Calculated properties

crystal; space group; theory; B_0 [GPa]
AgFe4F14; P21/c; r2SCAN+U; 62
orthorhombic iron titanium silicide (Fe2TiSi); Cmcm; r2SCAN; 244